Computed values

Q: What does GGA-PBEsol give for Al6CoCu2Ir (#156)?
A: The density of states within about 0.2 eV of the Fermi level is 0.264 states/eV per atom.

Q: What does r²SCAN+SOC give for Al2Ru3Ti2W (#99)?
A: The density of states within about 0.2 eV of the Fermi level is 0.590 states/eV per atom.

Task: estimate the rev-vdW-DF2 result for B3In2N3P2 (#160).
Answer: density of states within about 0.2 eV of the Fermi level 0.183 states/eV per atom

Q: What does GGA-PBEsol give for Pd3S (#63)?
A: The density of states within about 0.2 eV of the Fermi level is 0.383 states/eV per atom.

Task: estimate the LDA result for AlB3NP3 (Pm).
Answer: density of states within about 0.2 eV of the Fermi level 0.086 states/eV per atom

Task: estimate the HSE result for Au2GaMg2 (#71).
Answer: density of states within about 0.2 eV of the Fermi level 0.233 states/eV per atom

Q: What does HSE give for Ta5Nb4 (Fmmm) (-2.25% uniaxial strain along [010], other dimensions held)?
A: The density of states within about 0.2 eV of the Fermi level is 1.041 states/eV per atom, the energy relative to the unstrained cell is 8.717 meV/atom and the uniaxial stress, positive in tension is -6.782 GPa.

Task: estimate the HSE result for Ag2Pd5Te (#107) (uniaxial [001] strain of +2.4%, laterally clamped).
Answer: density of states within about 0.2 eV of the Fermi level 0.269 states/eV per atom, energy relative to the unstrained cell 5.118 meV/atom and uniaxial stress, positive in tension 3.812 GPa

Task: estimate the LDA result for Al3Mo2 (#139) (pressure: 4.5 GPa).
Answer: density of states within about 0.2 eV of the Fermi level 0.531 states/eV per atom

Task: estimate the LDA result for FeIrNiTa (#47).
Answer: density of states within about 0.2 eV of the Fermi level 0.786 states/eV per atom, mean Fermi velocity 3.008 10⁵ m/s, spin polarisation near the Fermi level -22.64 %, shear modulus (Hill average) 146.1 GPa, Young's modulus (Hill average) 372.5 GPa and largest spin moment on one atom 1.379 μB

Task: estimate the GGA-PBEsol result for Pd3Pb (Pm-3m).
Answer: density of states within about 0.2 eV of the Fermi level 0.330 states/eV per atom and mean Fermi velocity 2.101 10⁵ m/s

Task: estimate the MS1 result for Al5CoNi4 (#156).
Answer: density of states within about 0.2 eV of the Fermi level 0.535 states/eV per atom, spin polarisation near the Fermi level -21.88 % and largest spin moment on one atom 1.523 μB

Q: What does GGA-PBEsol give for CNSn4Zr4 (#12)?
A: The density of states within about 0.2 eV of the Fermi level is 0.816 states/eV per atom.

Task: estimate the r²SCAN result for Nb5Ru (#65) (+1.5% shear deformation between [001] and [100]).
Answer: density of states within about 0.2 eV of the Fermi level 0.740 states/eV per atom, energy relative to the unstrained cell 0.593 meV/atom and shear stress 0.659 GPa

Q: What does GGA-PBEsol give for Mn4AgC2As (P-6m2) (remark: doubtful)?
A: The density of states within about 0.2 eV of the Fermi level is 0.550 states/eV per atom.

Task: estimate the TPSS result for Fe4TiSi3 (P4/mmm) (-2% biaxial strain in the (001) plane).
Answer: density of states within about 0.2 eV of the Fermi level 0.203 states/eV per atom

Task: estimate the r²SCAN-L result for A15 SnTa3 (pressure: 4 GPa).
Answer: density of states within about 0.2 eV of the Fermi level 1.115 states/eV per atom

Q: What does GGA-PBEsol give for Ir3PdSc2Si4 (#115) (constrained to the La2Ir3PdSi4 lattice)?
A: The density of states within about 0.2 eV of the Fermi level is 0.554 states/eV per atom, the shear modulus (Hill average) is 27.73 GPa, the Young's modulus (Hill average) is 76.64 GPa, the elastic constant C11 is 154.2 GPa, the elastic constant C12 is 61.79 GPa and the elastic constant C13 is 95.64 GPa.

Q: What does OFR2 give for AlIn3Sb4 (#10) (+3.6% shear deformation between [100] and [010])?
A: The density of states within about 0.2 eV of the Fermi level is 0.601 states/eV per atom.

Q: What does HSE give for Co3FePt (#11)?
A: The density of states within about 0.2 eV of the Fermi level is 0.269 states/eV per atom, the spin polarisation near the Fermi level is -28.71 % and the largest spin moment on one atom is 3.421 μB.

Q: What does rSCAN give for Mn2RuGaN (P4/mmm)?
A: The density of states within about 0.2 eV of the Fermi level is 0.658 states/eV per atom, the spin polarisation near the Fermi level is -26.18 % and the largest spin moment on one atom is 2.532 μB.

Q: What does r²SCAN+SOC give for Ag2N2Ti (#164)?
A: The density of states within about 0.2 eV of the Fermi level is 0.232 states/eV per atom.

Q: What does OFR2 give for TiVGe (I4/mmm)?
A: The density of states within about 0.2 eV of the Fermi level is 0.553 states/eV per atom.

Task: estimate the TASK result for D019 SnTi3 (#194) ((0001) biaxial strain, ε = -1%) (remark: doubtful: the average over energy may be far from the value at the Fermi level itself, and can even change the other way).
Answer: density of states within about 0.2 eV of the Fermi level 0.947 states/eV per atom